full-Heusler Co2MnSi, scandium dopant on a cobalt site (ScCo), site fraction 1/16
functional: PBEsol+DMFT
maximum long-time d-shell magnetic moment in the paramagnetic phase: 3.285 Bohr magnetons
maximum equal-time d-shell moment: 3.485 Bohr magnetons

SiTiW [Pnma], magnesium dopant on a titanium site (MgTi), site fraction 1/8
functional: PBEsol+DMFT
maximum long-time d-shell magnetic moment in the paramagnetic phase: 0.089 Bohr magnetons
maximum equal-time d-shell moment: 1.603 Bohr magnetons

CoNi2Se4 [C2/m], (010) slab, t_film = 3.6 Å
functional: PBEsol+DMFT
maximum long-time d-shell magnetic moment in the paramagnetic phase: 0.248 Bohr magnetons
maximum equal-time d-shell moment: 1.544 Bohr magnetons
quasi-particle mass in units of the bare band mass: 1.291

CCrFe2Ga [P4/mmm], neutral chromium vacancy (VCr), supercell size: 30 atoms
functional: PBEsol+DMFT
maximum long-time d-shell magnetic moment in the paramagnetic phase: 1.692 Bohr magnetons
maximum equal-time d-shell moment: 2.537 Bohr magnetons

MoSn2 [I4/mcm]
functional: PBEsol+DMFT
maximum long-time d-shell magnetic moment in the paramagnetic phase: 0.158 Bohr magnetons
maximum equal-time d-shell moment: 1.745 Bohr magnetons

AlCo2Zr [Fm-3m], scandium dopant on a zirconium site (ScZr), site fraction 1/8
functional: PBEsol+DMFT
maximum long-time d-shell magnetic moment in the paramagnetic phase: 0.362 Bohr magnetons
maximum equal-time d-shell moment: 1.426 Bohr magnetons

CCo2 [Pnnm]
functional: PBEsol+DMFT
maximum long-time d-shell magnetic moment in the paramagnetic phase: 0.209 Bohr magnetons
maximum equal-time d-shell moment: 1.445 Bohr magnetons
quasi-particle mass in units of the bare band mass: 1.548

NbS [P3m1]
functional: PBEsol+DMFT
maximum long-time d-shell magnetic moment in the paramagnetic phase: 0.103 Bohr magnetons
maximum equal-time d-shell moment: 1.719 Bohr magnetons

SrNi2Si2N [I4/mmm]
functional: PBEsol+DMFT
maximum long-time d-shell magnetic moment in the paramagnetic phase: 0.047 Bohr magnetons
maximum equal-time d-shell moment: 0.974 Bohr magnetons

Co5Ga4Mn [P4/mmm], (110) slab, t_film = 8.0 Å
functional: PBEsol+DMFT
maximum long-time d-shell magnetic moment in the paramagnetic phase: 3.691 Bohr magnetons
maximum equal-time d-shell moment: 3.825 Bohr magnetons

CrIrTi2 [Fm-3m], (110) slab, t_film = 4.3 Å
functional: PBEsol+DMFT
maximum long-time d-shell magnetic moment in the paramagnetic phase: 3.698 Bohr magnetons
maximum equal-time d-shell moment: 3.907 Bohr magnetons

AlCu5Ni6 [Immm]
functional: PBEsol+DMFT
maximum long-time d-shell magnetic moment in the paramagnetic phase: 0.179 Bohr magnetons
maximum equal-time d-shell moment: 0.982 Bohr magnetons
quasi-particle mass in units of the bare band mass: 1.621

Co3Fe2 [R-3m], (0001) slab, t_film = 10.1 Å
functional: PBEsol+DMFT
remark: not the ground state
maximum long-time d-shell magnetic moment in the paramagnetic phase: 1.878 Bohr magnetons
maximum equal-time d-shell moment: 2.450 Bohr magnetons
quasi-particle mass in units of the bare band mass: 2.931

MnNiSe2 [P-3m1], (10-10) slab, t_film = 9.4 Å
functional: PBEsol+DMFT
maximum long-time d-shell magnetic moment in the paramagnetic phase: 4.226 Bohr magnetons
maximum equal-time d-shell moment: 4.300 Bohr magnetons

Ge6TaV2 [C222], (001) slab, t_film = 19.8 Å
functional: PBEsol+DMFT
maximum long-time d-shell magnetic moment in the paramagnetic phase: 1.544 Bohr magnetons
maximum equal-time d-shell moment: 2.415 Bohr magnetons
quasi-particle mass in units of the bare band mass: 1.794

CoPt6Sn [P4/mmm], neutral platinum-on-cobalt antisite (PtCo), supercell size: 32 atoms
functional: PBEsol+DMFT
maximum long-time d-shell magnetic moment in the paramagnetic phase: 1.858 Bohr magnetons
maximum equal-time d-shell moment: 2.006 Bohr magnetons

Nb3Mo2CrC6 [C2/m]
functional: PBEsol+DMFT
maximum long-time d-shell magnetic moment in the paramagnetic phase: 0.765 Bohr magnetons
maximum equal-time d-shell moment: 2.048 Bohr magnetons
quasi-particle mass in units of the bare band mass: 1.395

W2Mo2Co [Cm]
functional: PBEsol+DMFT
maximum long-time d-shell magnetic moment in the paramagnetic phase: 0.951 Bohr magnetons
maximum equal-time d-shell moment: 1.737 Bohr magnetons
quasi-particle mass in units of the bare band mass: 1.848

Mg2MnNi3 [P63/mmc]
functional: PBEsol+DMFT
maximum long-time d-shell magnetic moment in the paramagnetic phase: 3.133 Bohr magnetons
maximum equal-time d-shell moment: 3.352 Bohr magnetons

Mg4NiRh3 [R-3m], neutral rhodium-on-nickel antisite (RhNi), supercell size: 32 atoms
functional: PBEsol+DMFT
maximum long-time d-shell magnetic moment in the paramagnetic phase: 0.133 Bohr magnetons
maximum equal-time d-shell moment: 0.982 Bohr magnetons

B2La2N2NiRh [P-4m2], aluminum dopant on a boron site (AlB), 25% Al doping
functional: PBEsol+DMFT
maximum long-time d-shell magnetic moment in the paramagnetic phase: 0.029 Bohr magnetons
maximum equal-time d-shell moment: 1.199 Bohr magnetons

Ni5Ru [Pmmn]
functional: PBEsol+DMFT
maximum long-time d-shell magnetic moment in the paramagnetic phase: 0.420 Bohr magnetons
maximum equal-time d-shell moment: 1.588 Bohr magnetons
quasi-particle mass in units of the bare band mass: 1.781

AlFeLa2O6 [C2/m], silicon dopant on an aluminum site (SiAl), site fraction 1/4
functional: PBEsol+DMFT
remark: not the ground state
maximum long-time d-shell magnetic moment in the paramagnetic phase: 4.726 Bohr magnetons
maximum equal-time d-shell moment: 4.752 Bohr magnetons

CuO4S [P-42c]
functional: PBEsol+DMFT
maximum long-time d-shell magnetic moment in the paramagnetic phase: 0.957 Bohr magnetons
maximum equal-time d-shell moment: 0.983 Bohr magnetons